DFT results

compound	symmetry	system	measured	theory	remark	result
Zr3O	P321	-	-	DFT-PBEsol	-	crystal density 6.88 g/cm3; decomposition energy (negative if stable) 86 meV/atom; DOS at EF 0.52 per eV per atom
Ba6ZnSnO2	Pmma	(010) surface	-	DFT-r2SCAN	on the Ba side of (010), N next to Ba, H to O	r2SCAN energy of NH3 fragments coadsorbed on neighboring sites -0.64 eV
niobia	P4_12_12	-	Nb2O5 (amorphous): band gap 3.4 eV; Nb2O5 (orthorhombic, Pbam): band gap 3.5 eV	DFT-HSE06	-	calculated direct gap Eg^dir 4.41 eV; calculated band gap with SOC 3.61 eV
ordered NiGa0.5Al0.5	Fm-3m	-	-	DFT-r2SCAN	-	E_f -0.52 eV/atom
ZrMo3Te6I2	Cmcm	-	-	r2SCAN+rVV10	-	volume per atom 27.1 Å^3/atom
copper(II) metaborate	I-42d	-	-	r2SCAN+U	the magnetic order is undecided	magnetic moment per atom 0.10 μ_B/atom
I-Cu2WS4	I-42m	(001) surface	-	HSE06, as a correction to r2SCAN+rVV10	-	ionization energy of the lowest-energy surface (HSE06) 6.32 eV; HSE06 electron affinity 3.97 eV
Lu3Cu5In2O10	C2/m	-	-	DFT-HSE06	-	calculated direct gap Eg^dir 2.90 eV; calculated band gap with SOC 2.83 eV
Sr4Be4Ge19	I-43m	(100) surface	-	DFT-r2SCAN	-	specific surface energy 0.95 J/m²
Au2ThBr4Cl2	P4_2/mnm	-	-	r2SCAN+rVV10	-	magnetic moment per atom 0.00 μ_B/atom
Ba2Ti4O7N	I4/mmm	-	-	DFT-r2SCAN	-	calculated energy gap 0.00 eV
TaV3C	Pnma	-	-	DFT-r2SCAN	-	incompressibility 247 GPa
Ca5Ag12CdTe12	C2/m	-	-	HSEsol	-	calculated band gap with SOC 0.94 eV; crystal density 6.59 g/cm3; decomposition energy (negative if stable) 15 meV/atom
Pt3GaGe5	Imm2	H interstitial defect (H_i)	-	DFT-r2SCAN	-	H–host binding energy for a single guest atom -1.12 eV; ΔV_rel(H_i) 8.0 Å^3; difference in total cell magnetic moment (with minus without one interstitial H atom) 0.00 Bohr magnetons
Pd12Cu3Sb4	P6_3/m	-	-	DFT-r2SCAN	-	incompressibility 148 GPa
(011) K2Ba6Ge4Te5 surface	C2	-	-	r2SCAN+rVV10	-	specific surface energy 0.48 J/m²
NaLiZnSnS4	I-4	-	-	r2SCAN+rVV10	-	crystal density 3.13 g/cm3; decomposition energy (negative if stable) 68 meV/atom; cohesive energy 3.50 eV/atom
Sc3Mo4N8	P6_3/mmc	-	-	DFT-r2SCAN	-	E_f -1.27 eV/atom
(1-10) Ru4SnGe2Si surface	P1	-	-	DFT-r2SCAN	-	specific surface energy 1.73 J/m²
SrGa2(SeO3)4	P-1	-	-	DFT-HSE06	-	calculated energy gap 5.69 eV
RbSnP	P6_3mc	start: r²SCAN	-	GW (G₀W₀@r2SCAN)	-	calculated energy gap 1.43 eV
Lu2Y2C3	I213	(100) surface	-	HSE06, as a correction to r2SCAN+rVV10	-	ionization energy of the lowest-energy surface (HSE06) 3.32 eV; HSE06 electron affinity 2.17 eV
Ta6Nb2PS	P4mm	-	-	DFT-r2SCAN	-	crystal density 12.72 g/cm3; decomposition energy (negative if stable) 98 meV/atom; cohesive energy 7.11 eV/atom; DOS at EF 0.79 per eV per atom
LiPbCu15Zn7Sn8S32	P1	-	-	r2SCANh	-	calculated energy gap 1.18 eV
Cu2HgSiTeS3	Cm	-	-	DFT-HSE06	-	calculated energy gap 1.24 eV
NbMo3Co4Si4	C2	no spin	-	DFT-r2SCAN	-	E_f -0.45 eV/atom
Ca3CdO4	Cmmm	O vacancy	-	the study of a defect in HSE06 (with r2SCAN+rVV10's lattice and size correction)	-	depth of the deepest anion vacancy level from the nearest band edge (HSE06) 2.10 eV; HSE06 donor charge transition level below the conduction band minimum 1.63 eV
Ba4Sc3TcO12	R-3m	-	-	DFT-r2SCAN	-	crystal density 5.74 g/cm3; decomposition energy (negative if stable) -51 meV/atom; cohesive energy 6.13 eV/atom
Ca10Bi4O3	I4/mmm	-	-	r2SCAN+rVV10	-	magnetic moment per atom 0.00 μ_B/atom
LiC32O4N2H33	P1	-	-	r2SCAN+D4	-	E_f -0.14 eV/atom
Hf6Cd4Tl2N3	P-3m1	-	-	DFT-r2SCAN	-	volume per atom 18.3 Å^3/atom
TiRuTe	F-43m	-	-	DFT-PBEsol	-	calculated energy gap 0.75 eV